{"compound": "SnBiSbS4", "system": "neutral Sb vacancy (VSb) in a sheet, 28-atom cell, chemical potentials of the pure elements", "method": "LAK", "remark": "doubtful: it includes the strain energy of another functional's geometry", "E_f [eV]": 0.25}
{"compound": "cotunnite-type BaBr2", "system": "neutral Ba interstitial (Ba_i), Br-rich environment, 24 atoms per supercell", "method": "LDA", "remark": "doubtful: it includes the strain energy of another functional's geometry", "E_f [eV]": 9.20}
{"compound": "Sb2Se2Te", "space_group": "R-3m", "system": "neutral Te vacancy, 35-atom cell, from the pure elements", "method": "LAK", "remark": "doubtful: it includes the strain energy of another functional's geometry", "E_f [eV]": 0.77}
{"compound": "SnSi3O8", "space_group": "Immm", "system": "neutral Si vacancy (VSi) (4-fold site), 36-atom cell, chemical potentials of the pure elements", "method": "MACE-MPA-0 (machine-learned potential)", "E_f [eV]": 11.37}
{"compound": "ZrMo2", "space_group": "I41/amd", "system": "neutral Zr-on-Mo antisite (ZrMo), 24-atom supercell at -0.8% equibiaxial strain parallel to (001), Zr-rich growth conditions", "method": "optB88-vdW", "remark": "doubtful: it includes the strain energy of another functional's geometry", "E_f [eV]": 0.71}
{"compound": "tetragonal rutile SnO2", "system": "neutral O interstitial (O_i), O-rich environment, 24 atoms per supercell", "method": "MACE-MPA-0 (machine-learned potential)", "E_f [eV]": 2.33}
{"compound": "GaAl3As4", "space_group": "Amm2", "system": "neutral Al-on-As antisite (AlAs) (next to 4 Al), 32-atom cell, chemical potentials of the pure elements", "method": "GGA-PBE", "remark": "doubtful: it includes the strain energy of another functional's geometry", "E_f [eV]": 3.71}
{"compound": "GeSi2N4", "space_group": "P21/m", "system": "neutral Ge vacancy (VGe), 28-atom cell, chemical potentials of the pure elements", "method": "PET-OMat-S (machine-learned potential)", "E_f [eV]": 8.77}